First-principles data

orthorhombic O6 Pb2 Sn1 Zr1 [#25], +2% biaxial strain in the (001) plane | GW (G₀W₀@r²SCAN) | theoretical VBM–CBM gap 3.41 eV
tetragonal Ba2 Fe1 O6 Sc1 [#123], spins up-up-down | r²SCAN | theoretical VBM–CBM gap 0.00 eV
monoclinic Co3 Ni2 Pt1 Rh2 [#8] | HSEsol | theoretical VBM–CBM gap 0.00 eV
tetragonal Ba3 Mn2 S6 [#139], spins alternating (100) planes | BEEF-vdW | theoretical VBM–CBM gap 0.00 eV
trigonal Cr1 N4 Ru1 W2 [#156] | rMS-RPBEl | theoretical VBM–CBM gap 0.00 eV
rhombohedral Cu1 P1 Se1 Te1 [#160], on the lattice of CuTeAsSe | HSE06 | theoretical VBM–CBM gap 0.32 eV
rhombohedral Cd1 Se4 Te1 Zn4 [#160], +1% biaxial strain in the (0001) plane | HSE06 | theoretical VBM–CBM gap 0.75 eV
rhombohedral Ca4 Cl1 H1 N2 [#166], on the lattice of Sr4N2HCl | GGA-PBEsol | theoretical VBM–CBM gap 2.30 eV
CdI2-type HfTe$_{2}$, +3.6% shear strain between [11-20] and [0001] | HSE06+D3(BJ) | theoretical VBM–CBM gap 0.00 eV
GeBiSbSe4, sheet | GGA-PBEsol | theoretical VBM–CBM gap 0.55 eV
orthorhombic Ca1 Mn2 O5 [#59], +3% uniaxial strain along [001], other dimensions held | r²SCAN (remark: doubtful) | theoretical VBM–CBM gap 0.90 eV
orthorhombic Mn1 Sn6 [#63], at 2 GPa | GGA-PBEsol | theoretical VBM–CBM gap 0.00 eV
monoclinic Hg2 Mg1 S3 [#9], +2.4% uniaxial strain along [010], other dimensions held | HSE06 | theoretical VBM–CBM gap 1.55 eV
rhombohedral As1 At3 [#148] | DD-r²SCANH | theoretical VBM–CBM gap 2.08 eV
trigonal C1 Hf1 Nb1 S1 [#156] | GGA-PBEsol | theoretical VBM–CBM gap 0.00 eV
monoclinic In2 S4 Te1 [#12] | BEEF-vdW | theoretical VBM–CBM gap 0.95 eV
rhombohedral Mg7 S2 Se2 Te3 [#160] | HSE06 | theoretical VBM–CBM gap 2.34 eV
cubic Al1 Ir1 Li1 Nb1 [#216] | LDA (VWN) | theoretical VBM–CBM gap 0.00 eV
triclinic C$_{4}$H$_{5}$N$_{3}$Se [#2], at 1.5 GPa | HISS | theoretical VBM–CBM gap 4.82 eV
rhombohedral Cd2 S1 Se4 Zn3 [#160] | r²SCAN0 | theoretical VBM–CBM gap 2.80 eV
triclinic C$_{28}$H$_{12}$F$_{4}$N$_{4}$O$_{2}$S$_{2}$ [#2], at 2 GPa | HSE06+D3(BJ) | theoretical VBM–CBM gap 0.76 eV
hexagonal Cr1 Mo1 P2 [#187], P-6m2 order with 19% unlike pairs | r²SCAN | theoretical VBM–CBM gap 0.00 eV
monoclinic Nb2 Pt2 S6 Se1 Te1 [#8] | HSEsol | theoretical VBM–CBM gap 0.00 eV
hexagonal C2 Pb1 Se1 Zr4 [#187] | HSE06 | theoretical VBM–CBM gap 0.00 eV